a single Sn adatom at a close-packed step of V(110)
functional: transition-state theory on r2SCAN+rVV10 with PBEsol's prefactor
remark: this method missed its lab check on barriers; the search for paths was incomplete
rate per path of hopping along the step's foot (25 °C): 4.1e+07 s⁻¹
rate per path of hopping along the step's foot (100 °C): 3.5e+08 s⁻¹
rate per path of hopping along the step's foot (250 °C): 4.1e+09 s⁻¹
rate per path of hopping along the step's foot (400 °C): 1.6e+10 s⁻¹

a single Mg adatom at an A step (with a square microfacet) of Hf(0001)
functional: transition-state theory on PBEsol
remark: the same calculation in r2SCAN+rVV10 missed its lab check on barriers
rate per path of hopping along the step's foot (25 °C): 2.9e+08 s⁻¹
rate per path of hopping along the step's foot (100 °C): 2e+09 s⁻¹
rate per path of hopping along the step's foot (250 °C): 1.7e+10 s⁻¹
rate per path of hopping along the step's foot (400 °C): 5.8e+10 s⁻¹

isolated Mg adatom at the A step of stepped Ru(0001) (square microfacet)
functional: transition-state theory on PBEsol
remark: the same calculation in r2SCAN+rVV10 missed its lab check on barriers
rate per path of hopping along the step's foot (25 °C): 6.3e+07 s⁻¹
rate per path of hopping along the step's foot (100 °C): 5.9e+08 s⁻¹
rate per path of hopping along the step's foot (250 °C): 7.5e+09 s⁻¹
rate per path of hopping along the step's foot (400 °C): 3.1e+10 s⁻¹